Simulation summary

Formula	Space group	Method	ΔH_f [eV atom⁻¹]
Pt₅Ta	C2/m	HSE06	-0.66
AuAgKFrTe₂	P3m1	PET-MAD-S 1.6 (machine-learned potential)	-0.74